According to DFT-r2SCAN, CsRb2LuF6 (space group P42/n) has a magnetic moment per atom of 0.00 μB/atom.
According to DFT-r2SCAN, tetragonal Ca-Pd compound Ca2Pd (space group I4/mmm, No. 139) has a magnetic moment per atom of 0.00 μB/atom.
At the DFT-r2SCAN level, cubic Pd2ZnSb (palladium zinc antimonide) (space group Fm-3m, No. 225) shows a magnetic moment per atom of 0.00 μB/atom.
According to r2SCAN+rVV10, monoclinic PdGa2Br8 (palladium gallium bromide) (space group C2/m, No. 12) has a magnetic moment per atom of 0.00 μB/atom.